Formula, Case, Functional, Remark, Shortest Hf–O bond length [Å], Maximum Hf–O bond length [Å], Shortest Hf–F bond length [Å], Maximum Hf–F bond length [Å], Hf–N(ads) bond length [Å]
surface-fluorinated (-111)-oriented monoclinic HfO2 (fluorine areal density 18.3 nm⁻²), "surface Hf atom (bonded to 3 O and 4 F, and to N of the adsorbate; 2.2 Å below the adsorbate-free surface's top heavy atom) beside intact adsorbed N2H4, 0.76 nm⁻² coverage", r2SCAN+rVV10, "the surface is metastable, as it has a lower form; a bond of the surface opens", 1.95, 2.31, 2.05, 2.35, 2.42